crystal; space group; case; theory; result
YThSi₂; P2₁/m, no. 11; (10-2) surface plane; DFT-r2SCAN; work function Φ 3.5 eV
InGaS₃; P3c1, no. 158; -; r2SCAN+rVV10; energy barrier for interlayer sliding 0.46 meV/Å²
Y₂Nb₃N; P4/nmm, no. 129; interstitial helium (Heᵢ); DFT-r2SCAN; "He–host binding energy for a single guest atom -1.35 eV; change in cell volume induced by one extra helium atom 9.4 Å3; change in total cell magnetisation on addition of one helium atom 0.41 Bohr magnetons"
LiMgTiTaO₆; R3, no. 146; pair: Li Mg; a learned potential; "minimum MLIP antisite pair formation energy (cells relaxed with the MLIP, not with DFT) -0.03 eV; lowest alternative site-ordering energy with the crystal as zero, by MLIP on cells optimised with the MLIP and not DFT (smallest cells, or any cell when clearly below zero) -3 meV per atom"